{"compound": "Mg6In3Al", "space_group": "P-3m1, no. 164", "method": "DFT (r2SCAN)", "shortest Mg–Al bond length [angstrom]": 2.97, "shortest Mg–In bond length [angstrom]": 3.11}
{"compound": "NiVTe4", "space_group": "P2/m, no. 10", "method": "r2SCAN+rVV10", "max. atomic-sphere spin moment m_s [μ_B]": 1.81}